Computed values

RbCuFCl2 (I4/mcm) / r²SCAN+D4 / ΔHf -1.67 eV/atom